Calculated properties

CeCo₂Si₂ (I4/mmm) by DFT (PBEsol) → D(E) averaged from about 0.4 eV below to about 0.4 eV above EF 1.321 states/eV per atom
MoTaW (Fmm2) by revPBE (remark: doubtful: it includes the strain energy of another functional's geometry) → formation energy -0.05 eV/atom
AgSe₂Te (I4/mmm) by DFT (PBE) (remark: doubtful: the cell and its end members may not have kept one structure) → ΔH_mix relative to AgTe₃ (Im3̄m) and AgSe₃ (Im3̄m) -19.45 meV per atom
CoGeNiSi(100) surface (P2₁), thickness t = 4.5 Å by DFT (PBEsol) → γ_surf 1.60 J m-2